amorphous InGaZnO4 of low density (5.24 g/cm³), In atom (bonded to 5 O; to 6 O without the defect; 2.49 Å from the defect) at an O vacancy (charge 0; the missing O was bonded to 2 In, 1 Ga and 1 Zn; nearest metals Ga at 1.6 Å, Zn at 1.7 Å, In at 2.5 Å, In at 3.2 Å and Ga at 3.8 Å) by LAK on r²SCAN geometries (remark: such values missed their lab check, which had only other elements; a learned potential made the glass) -> quadrupole coupling C_Q of ¹¹⁵In -251 MHz